DFT results

When TaRbF₆ (space group Fm3̄m, no. 225) is calculated with r2SCAN meta-GGA (remark: doubtful: two programs disagree under PBEsol), the average distance from the Rb site to its 6 nearest neighbors is 2.812 angstrom.